DFT results

crystal & space group & system & theory & remark & formation enthalpy [eV] \\
\hline
Cd6S2SeTe3 & P3m1 & neutral tellurium-on-cadmium antisite (site 2 of 6), 36-atom supercell, elemental reference states & r²SCAN+D3(BJ) & - & 3.0 \\
In4NAs3 & P-4m2 & neutral indium-site vacancy (next to 2 N), 32-atom supercell, elemental reference states & PET-OMat-S (machine-learned potential) & - & 3.2 \\
Rh2ZnIn2 & P4/mbm & neutral zinc-on-indium antisite, 30-atom supercell, elemental reference states & HSE06 hybrid DFT & doubtful: it includes the strain energy of another functional's geometry & 0.3 \\
RuI3 & P63/mcm & neutral interstitial iodine, 24-atom supercell, I-rich conditions & GAM & doubtful: it includes the strain energy of another functional's geometry & 2.0 \\
ScAlN2 & R3m & neutral nitrogen-site vacancy (next to 3 Al and 1 Sc), 32-atom supercell, elemental reference states & HSE06 hybrid DFT & doubtful: it includes the strain energy of another functional's geometry & 4.6 \\
Rb2PbTe2 & Ibam & neutral rubidium-site vacancy, 30-atom supercell, elemental reference states & r2SCAN meta-GGA & - & 2.4 \\
PdAu7Ag4 & P-1 & neutral Au vacancy (site 2 of 4), 24-atom cell, from the pure elements & PET-MAD-S 1.6 (machine-learned potential) & - & 0.8 \\
Ta3NbV2C3 & Cm & neutral carbon-site vacancy (next to 2 Nb, 3 Ta and 1 V), 27-atom supercell, elemental reference states & r2SCAN meta-GGA & - & 2.9 \\
Ta3WCu4Al4 & Cm & neutral tantalum-site vacancy (next to 7 Al, 5 Cu and 4 Ta), 36-atom supercell, elemental reference states & DFT (PBEsol) & - & 3.3 \\
CdHgTe2 & P21/c & neutral cadmium-site vacancy, 32-atom supercell, elemental reference states & HSE06+D3(BJ) & doubtful: it includes the strain energy of another functional's geometry & 2.7 \\
Cu2ZnO4 & C2/c & neutral copper-on-zinc antisite, 28-atom supercell, elemental reference states & DFT (PBEsol) & doubtful: it relaxed to a cell whose proportions differ from the given one's by over 8% & 1.9 \\
HfTi2SiO8 & P2 & neutral titanium-site vacancy (site 2 of 2), 24-atom supercell, elemental reference states & r2SCAN meta-GGA & - & 15.5 \\
Mg2NiCu3 & R-3m & neutral magnesium-site vacancy, 24-atom supercell, elemental reference states & DFT-LDA & doubtful: it includes the strain energy of another functional's geometry & 2.1 \\
Zn3GaAlN4 & Cc & neutral gallium-site vacancy, 36-atom supercell, elemental reference states & DFT (PBEsol) & doubtful & 6.3 \\
BaCaMg & I4mm & neutral magnesium-site vacancy, 27-atom supercell, elemental reference states & DFT (PBEsol) & - & 0.7 \\
HfTiS2Se2 & Pm & neutral sulfur-site vacancy (next to 1 Hf and 2 Ti), 24-atom supercell, elemental reference states & optB88-vdW & doubtful: it includes the strain energy of another functional's geometry & 2.6 \\
NbWMo6 & P4/mmm & neutral niobium-on-tungsten antisite, 32-atom supercell, elemental reference states & DFT (PBEsol) & - & -0.4 \\
TiNb3Co8 & P3m1 & neutral niobium-site vacancy (next to 12 Co and 4 Nb), 36-atom supercell, elemental reference states & PET-OMat-S (machine-learned potential) & - & 2.2 \\
Ca2RhIr3Sn4 & P-4m2 & neutral iridium-site vacancy (4-fold site), 30-atom supercell, elemental reference states & HSE06 hybrid DFT & doubtful: it includes the strain energy of another functional's geometry & 0.9 \\
SrCu2SnSb2 & P-3m1 & neutral Sb vacancy, 24-atom cell, from the pure elements & r2SCAN meta-GGA & - & 2.4 \\
Ru2CoNi2Al5 & P4/mmm & neutral aluminum-on-nickel antisite, 40-atom supercell, elemental reference states & DFT (PBEsol) & doubtful & 1.5 \\
VSi2 & I4/mmm & neutral Si vacancy, 27-atom cell, V-rich & optB88-vdW & doubtful: it includes the strain energy of another functional's geometry & 2.1 \\
Ca2Pd3Ga & R-3m & neutral gallium-on-palladium antisite, 24-atom supercell, elemental reference states & PET-MAD-S 1.6 (machine-learned potential) & - & 0.6 \\
Tl2ZrS3 & P21/m & neutral Zr vacancy, 24-atom cell, from the pure elements & DFT (PBEsol) & doubtful: it includes the strain energy of another functional's geometry & 7.2 \\
SrAg2Te2 & I4/mmm & neutral tellurium-site vacancy, 25-atom supercell, elemental reference states & r²SCAN+D3(BJ) & doubtful: it includes the strain energy of another functional's geometry & 2.1 \\
Ga3N2As & P3m1 & neutral N vacancy (site 3 of 4), 36-atom cell, from the pure elements & PET-OMat-S (machine-learned potential) & - & 2.6 \\
NbNiCuAl & F-43m & neutral nickel-site vacancy, 32-atom supercell, elemental reference states & DFT (PBEsol) & - & 1.7 \\
SrCaO2 & P4/mmm & neutral interstitial calcium, 32-atom supercell, elemental reference states & MACE-MPA-0+D3(BJ) (machine-learned potential) & - & 3.8 \\
Nb2Pd9Zn & P4/mmm & neutral Zn-on-Nb antisite, 24-atom cell, from the pure elements & r2SCAN meta-GGA & - & 0.1 \\
Ta4FeCo & I422 & neutral Co vacancy, 24-atom cell, from the pure elements & DFT (PBEsol) & - & 2.8 \\
LaZr2Ga2 & I4/mmm & neutral gallium-on-lanthanum antisite, 25-atom supercell, elemental reference states & r²SCAN+SOC & doubtful: it includes the strain energy of another functional's geometry & 3.4 \\
Zr2Sb & I4/mmm & neutral zirconium-site vacancy (5-fold site), 30-atom supercell, Zr-rich conditions & HSE06 hybrid DFT & doubtful: it includes the strain energy of another functional's geometry & 2.5 \\